* adsorbed Mg monomer on Si(100)-(2×1) with one H at each end of every surface dimer, adsorbed without reacting with the surface: PBEsol (remark: the same calculation in r2SCAN+rVV10 missed its lab check; the intact adatom is only metastable) E_bind vs. free atom (> 0 if bound) 0.49 eV